With r2SCAN+SOC, we obtain for Re substituting for Mo (next to 2 Mo, 8 Pt and 2 W) in WMoPt2 (Pm) (1 in 8) a density of states within about 0.4 eV of the Fermi level of 0.725 states/eV per atom.
With MS0, we obtain for K2NaBi (P63/mmc) a calculated band gap of 0.28 eV.
Calculations on Rh2B (001) (Pnnm) (film thickness 9.4 Å) with BLYP yield a density of states within about 0.2 eV of the Fermi level of 1.078 states/eV per atom.
With PET-OMat-S (machine-learned potential), we obtain for Y5RhPd4 (110) (P4/mmm) (film thickness 9.8 Å) a surface energy of 0.91 J/m².